First-principles data

| Formula | Case | Theory | Remark | Binding energy (positive if bound) relative to interstitial F 3.5 Å into the orthorhombic Hf0.5Zr0.5O2 (Fermi level at the VBM of orthorhombic Hf0.5Zr0.5O2) [eV] | Binding energy (positive if bound) relative to interstitial F 3.5 Å into the orthorhombic Hf0.5Zr0.5O2 (Fermi level at mid-gap of orthorhombic Hf0.5Zr0.5O2) [eV] |
|---|---|---|---|---|---|
| an O vacancy with added F near the interface of orthorhombic Hf0.5Zr0.5O2(100) on amorphous SiO2 | 1.8 Å into the orthorhombic Hf0.5Zr0.5O2 from interface 1 | hybrid DFT (HSE06) | one site in one model; the defect moves or rebonds away from this site; not checked against measurements | 1.47 | 1.47 |